compound	system	functional	remark	average length of the stretching bonds [Å]	Cartesian harmonic force constant k coupling the two atoms along their bond [eV/Å²]
α-cristobalite SiO2(101) surface with 4.9 NH2/nm²	band of the antisymmetric N-H stretch of NH2 bonded to Si (2 modes per cell) at the reacting site after the step N-H* + HfCl4 → N-HfCl3* + HCl, 1.6 nm² per periodic cell	r2SCAN+rVV10	one of several forms of this termination; the product may have lower forms	1.014	41.1
otherwise H-terminated Si(110)	band of the Si-H stretch of SiH3 bonded to Si (2 modes per cell) at the reacting site after the step Si2H6(g) → Si2H5* + H* (at two bonded surface atoms (bare Si and bare Ge)), 1.3 nm² per periodic cell	r2SCAN+rVV10	the product may have lower forms	1.486	16.6
a-InGaZnO4 (6.9 OH/nm²)	band of the Ga-O stretch of OH bonded to Ga and Hf (one mode per cell) at the reacting site after the step O-H* + HfCl4 → O-HfCl3* + HCl, 1.2 nm² per periodic cell	r2SCAN+rVV10	one small patch, and a learned potential made the glass; the product may have lower forms	1.920	8.9